First-principles data

TaN (space group P-6m2, no. 187), interstitial bromine atom (Br_i), Br takes a site of N and pushes that atom out, under 1 bar each of HBr and H2, if no compound forms
functional: r²SCAN
remark: not checked against measurements; the small cell strains the interstitial, raising its energy
log₁₀ solubility of Br (Br/host atomic ratio) at 100 °C: -172.4
log₁₀ solubility of Br (Br/host atomic ratio) at 400 °C: -98.0
log₁₀ solubility of Br (Br/host atomic ratio) at 800 °C: -63.4

HfN (space group Fm-3m), interstitial Br, Br takes a site of N and pushes that atom out, under 1 bar of Br2, if no compound forms
functional: RPBE on rescaled r²SCAN geometries
remark: not checked against measurements; the small cell strains the interstitial, raising its energy
log₁₀ solubility of Br (Br/host atomic ratio) at 100 °C: -139.2
log₁₀ solubility of Br (Br/host atomic ratio) at 400 °C: -79.3
log₁₀ solubility of Br (Br/host atomic ratio) at 800 °C: -51.4